Computed values

* Al-terminated θ-CuAl2(001) with one Cu atom 1.0 Å below the surface replaced by H, H sits at the side of the vacancy, whose formation is included: RPBE on rescaled rev-vdW-DF2 geometries (remark: the same calculation in rev-vdW-DF2 missed its lab check on pure metals) substitution energy (H taken from gaseous ½ H2, Cu returned to solid Cu) 1.14 eV, segregation energy (from the like site 3.5 Å deep, negative if this site is favored) -0.42 eV
* a free-standing (001) film of 4 cation layers cut from α-PbO2-type (Pbcn) GeO2, indexed on a 4.3 × 5.3 × 4.8 Å cell, bare: r2SCAN on r2SCAN+rVV10 geometries (remark: not checked against measurements) energy of the crystal that it was cut from relative to the bulk rutile (P42/mnm) phase 108.8 meV per cation
* a-Si4O5N2, one HF molecule, most stable location in one simulation box, center-to-nearest-atom distance in undisturbed glass: 2.69 Å, shortest contact: H···N 1.73 Å: r2SCAN on r2SCAN+rVV10 geometries (remark: not checked against measurements; a learned potential made the glass; for the intact gas, which may also react with the glass) solution energy (from the free gas, negative if bound) -0.44 eV
* bare TiN(100), reaction Ru(tmm)(CO)3 → Ru(tmm)(CO)2* + CO* (Ru(tmm)(CO)3 = tricarbonyl(trimethylenemethane)ruthenium) at a full inhibitor layer of pivalic acid (bound by tBuCOOH → C5H9O2* + ½ H2; 3.9 per nm²), less one molecule per cell,, 1.78 nm² cell, gas at 10 Pa: transition-state theory on optB88-vdW//r2SCAN+rVV10 (remark: not checked against measurements; from a constrained structure, not a true saddle; with estimated vibrations) Arrhenius activation energy of the reaction from the adsorbed state (250 °C) 2.40 eV, log10 of the rate constant of the reaction from the adsorbed state in s⁻¹ (250 °C) -11.8, log10 of the reverse rate constant in s⁻¹ (250 °C) 9.4, log10 of the forward rate per site in s⁻¹, ignoring the reverse reaction (250 °C) -20.7